crystal & case & functional & remark & result \\
\hline
freestanding rutile-type SnO₂ (P42/mnm) nanosheet with (110) faces and a thickness of 4 cation layers & double-sided adsorption, 1 NH₃ per side per (2×1) cell of 43 Å² & r²SCAN+rVV10 & not checked against measurements & effective CN in cation plane 1, numbered from the surface inward and averaged over both faces 5.7; effective CN in cation plane 2, numbered from the surface inward and averaged over both faces 6.0 \\
a free-standing (010) film of 3 cation layers cut from β (C2/m) Ga2O3 & indexed on a 12.2 × 3.0 × 5.8 Å cell, bare & r²SCAN+rVV10 & not checked against measurements; the film left that phase as it relaxed, and what it became depends on the search & effective CN in cation plane 1, numbered from the surface inward and averaged over both faces 3.7; effective CN in cation plane 2, numbered from the surface inward and averaged over both faces 4.3 \\
a free-standing (-101) film of 8 cation layers cut from monoclinic (P21/c) Hf0.5Zr0.5O2 & Hf and Zr in alternate planes, with 1 H2O taken up on each face per 35 Å² cell & r²SCAN+rVV10 & not checked against measurements & effective CN in cation plane 1, numbered from the surface inward and averaged over both faces 5.8; effective CN in cation plane 2, numbered from the surface inward and averaged over both faces 6.7; effective CN in cation plane 3, numbered from the surface inward and averaged over both faces 6.7; effective CN in cation plane 4, numbered from the surface inward and averaged over both faces 6.7 \\
unsupported 8-cation-layer HfO₂ (110) slab cleaved from the monoclinic P21/c phase & uncovered surfaces, 1×2 periodic cell & r²SCAN+rVV10 & not checked against measurements & effective CN in cation plane 1, numbered from the surface inward and averaged over both faces 5.3; effective CN in cation plane 2, numbered from the surface inward and averaged over both faces 6.5; effective CN in cation plane 3, numbered from the surface inward and averaged over both faces 6.7; effective CN in cation plane 4, numbered from the surface inward and averaged over both faces 6.7 \\
a free-standing (001) film of 10 cation layers cut from rutile (P42/mnm) TiO2 & 2×2 cell, with 4 H2O taken up on each face per 84 Å² cell & r²SCAN+rVV10 & not checked against measurements & effective CN in cation plane 1, numbered from the surface inward and averaged over both faces 4.65; effective CN in cation plane 2, numbered from the surface inward and averaged over both faces 5.3; effective CN in cation plane 3, numbered from the surface inward and averaged over both faces 5.7; effective CN in cation plane 4, numbered from the surface inward and averaged over both faces 5.8; effective CN in cation plane 5, numbered from the surface inward and averaged over both faces 5.8 \\
a free-standing (011) film of 8 cation layers cut from polar orthorhombic (Pca21) ZrO2 & polar axis c, at +1.5% biaxial strain, with 1 × (OH⁻ added on the positive face and H⁺ added on the negative face) per 39 Å² cell & r²SCAN+rVV10 & not checked against measurements & cation layer 1 effective coordination number (layers numbered from the +P face) 5.6; cation layer 2 effective coordination number (layers numbered from the +P face) 6.5; cation layer 3 effective coordination number (layers numbered from the +P face) 6.7; cation layer 4 effective coordination number (layers numbered from the +P face) 6.6; cation layer 5 effective coordination number (layers numbered from the +P face) 6.6; cation layer 6 effective coordination number (layers numbered from the +P face) 6.5 \\
freestanding rutile-type GeO₂ (P42/mnm) nanosheet with (101) faces and a thickness of 5 cation layers & uncovered surfaces & r²SCAN+rVV10 & not checked against measurements & effective CN in cation plane 1, numbered from the surface inward and averaged over both faces 4.1; effective CN in cation plane 2, numbered from the surface inward and averaged over both faces 6.0; effective CN in cation plane 3, numbered from the surface inward and averaged over both faces 6.0 \\
freestanding AlN thin film with (0001) orientation and 4 cation layers derived from the wurtzite structure (P63mc) & 2×2 slab, positive and negative faces covered with OH⁻ and H⁺, respectively, at 3 per 33 Å² each & r²SCAN+rVV10 & not checked against measurements & cation layer 1 effective coordination number (layers numbered from the +P face) 4.7; cation layer 2 effective coordination number (layers numbered from the +P face) 4.0; cation layer 3 effective coordination number (layers numbered from the +P face) 4.0; cation layer 4 effective coordination number (layers numbered from the +P face) 3.9 \\
a free-standing (11-20) film of 6 cation layers cut from α (corundum, R-3c) Al2O3 & indexed on a 4.8 × 4.8 × 13.0 Å cell, at -2% biaxial strain, bare & r²SCAN+rVV10 & not checked against measurements & effective CN in cation plane 1, numbered from the surface inward and averaged over both faces 4.2; effective CN in cation plane 2, numbered from the surface inward and averaged over both faces 5.5; effective CN in cation plane 3, numbered from the surface inward and averaged over both faces 5.8 \\
cubic MgO (100) slab model (rock salt, Fm-3m, 8 cation layers, no substrate) & double-sided adsorption, 5 H₂O per side per (2×2) cell of 35 Å² & r²SCAN+rVV10 & not checked against measurements & effective CN in cation plane 1, numbered from the surface inward and averaged over both faces 5.9; effective CN in cation plane 2, numbered from the surface inward and averaged over both faces 5.9; effective CN in cation plane 3, numbered from the surface inward and averaged over both faces 6.0; effective CN in cation plane 4, numbered from the surface inward and averaged over both faces 6.0 \\
a free-standing (110) film of 14 cation layers cut from zinc blende (F-43m) ZnO & indexed on a 4.5 × 4.5 × 4.5 Å cell, bare & r²SCAN+rVV10 & not checked against measurements & effective CN in cation plane 1, numbered from the surface inward and averaged over both faces 2.9; effective CN in cation plane 2, numbered from the surface inward and averaged over both faces 4.0; effective CN in cation plane 3, numbered from the surface inward and averaged over both faces 4.0; effective CN in cation plane 4, numbered from the surface inward and averaged over both faces 4.0; effective CN in cation plane 5, numbered from the surface inward and averaged over both faces 4.0; effective CN in cation plane 6, numbered from the surface inward and averaged over both faces 4.0 \\